DFT results

harmonic transition-state theory on RPBE//rev-vdW-DF2 gives the reaction cyclo[C(CH2CH3)(Si)CHCHCHCH]* → (EtCp)* + Si* on Ni/Si-terminated NiSi(010) (axes b < a < c) a log10 of the forward rate constant in s⁻¹ at 200 °C of 9.1, a log10 of the forward rate constant in s⁻¹ at 300 °C of 9.9, a log10 of the forward rate constant in s⁻¹ at 400 °C of 10.5 and a log10(k_rev/s⁻¹) at 300 °C, per site at unit coverages of 6.0.
harmonic transition-state theory on r2SCAN+rVV10//rev-vdW-DF2 predicts that the surface reaction Ta(CH3)3Cl(ads) + AlH(CH3)2Cl(ads) → TaH(CH3)3Cl(ads) + Al(CH3)2Cl(ads) on Al-terminated Al3Ta(110) (remark: the same calculation in rev-vdW-DF2 missed its lab check on barriers) has a log10(k_f/s⁻¹) at 200 °C, per site at unit coverages of 1.0, a log10(k_f/s⁻¹) at 300 °C, per site at unit coverages of 2.9, a log10(k_f/s⁻¹) at 400 °C, per site at unit coverages of 4.1 and a log10(k_rev/s⁻¹) at 300 °C, per site at unit coverages of 1.7.
harmonic transition-state theory on optB88-vdW//rev-vdW-DF2 predicts that splitting of CH3C(C)CC(CH)CH3* into co-products CH3C(C)CH* and CH3CC* on the (10-11) face of ruthenium (remark: the same calculation in rev-vdW-DF2 missed its lab check on barriers) has a log10 of the forward rate constant in s⁻¹ at 200 °C of 4.6, a log10 of the forward rate constant in s⁻¹ at 300 °C of 6.2, a log10 of the forward rate constant in s⁻¹ at 400 °C of 7.2 and a log10(k_rev/s⁻¹) at 300 °C, per site at unit coverages of 0.7.
harmonic transition-state theory on r2SCAN+rVV10//rev-vdW-DF2 gives the reaction tmeda* → CH3N(CH2)CH2CH2N(CH3)CH3* + H* on Al/Ni-terminated NiAl(110) (tmeda: tetramethylethylenediamine) (remark: the same calculation in rev-vdW-DF2 missed its lab check on barriers) a log10 of the forward rate constant in s⁻¹ at 200 °C of 1.4, a log10 of the forward rate constant in s⁻¹ at 300 °C of 3.4, a log10 of the forward rate constant in s⁻¹ at 400 °C of 4.8, a log10(k_rev/s⁻¹) at 300 °C, per site at unit coverages of 4.7 and a log10 of the reactive uptake coefficient per gas-surface collision at T = 300 °C of -2.6.
harmonic transition-state theory on rev-vdW-DF2 predicts that the reaction step from Al(CH3)3Cl* and WCl5* to Al(CH3)2Cl* and W(CH3)Cl5* on the W(110) facet (remark: this method missed its lab check on barriers; a bond is so stretched that an adsorbate may be little more than its pieces; the path may not begin at the reactant's pose; only an estimate, as no saddle converged) has a log10(k_f/s⁻¹) at 200 °C, per site at unit coverages of -19.0, a log10(k_f/s⁻¹) at 300 °C, per site at unit coverages of -13.2 and a log10(k_f/s⁻¹) at 400 °C, per site at unit coverages of -9.2.
harmonic transition-state theory on optB88-vdW//rev-vdW-DF2 gives the reaction RhHF5* → RhF5* + H* on Rh(111) (remark: the same calculation in rev-vdW-DF2 missed its lab check on barriers) a log10 of the forward rate constant in s⁻¹ at 200 °C of 12.6, a log10 of the forward rate constant in s⁻¹ at 300 °C of 12.7, a log10 of the forward rate constant in s⁻¹ at 400 °C of 12.7 and a log10(k_rev/s⁻¹) at 300 °C, per site at unit coverages of 4.6.
harmonic transition-state theory on r2SCAN+rVV10//rev-vdW-DF2 predicts that the reaction Ti(N(CH3)2)2* → Ti(N(CH3)2)* + N(CH3)2* on Si-terminated C54-TiSi2(111) (remark: the same calculation in rev-vdW-DF2 missed its lab check on barriers) has a log10 of the forward rate constant in s⁻¹ at 200 °C of 11.4, a log10 of the forward rate constant in s⁻¹ at 300 °C of 11.8, a log10 of the forward rate constant in s⁻¹ at 400 °C of 12.1 and a log10(k_rev/s⁻¹) at 300 °C, per site at unit coverages of 9.8.
harmonic transition-state theory on RPBE//rev-vdW-DF2 predicts that the reaction N2* → 2 N* on Si-terminated hexagonal MoSi2(10-11) (remark: the surface itself rearranges; the reactant is unbound in this method, so this means little) has a log10 of the forward rate constant in s⁻¹ at 200 °C of 2.8, a log10 of the forward rate constant in s⁻¹ at 300 °C of 4.4 and a log10 of the forward rate constant in s⁻¹ at 400 °C of 5.6.